formula; symmetry; case; theory; remark; phonon MFP Λ at κ_cum/κ_L = 50% [nm]
ZnInGaO4; R3m, no. 160; tin at the gallium position (SnGa), single-mode RTA at T = 300 K, ordered approximant, net defect charge +1 e, 1×10²⁶ defects/m³, e-ph scattering omitted; r²SCAN + T-matrix and Boltzmann transport; "this method missed its lab check on dopants that give free carriers; the defect's scattering is probably a little low; the real, disordered material conducts heat much less well"; 180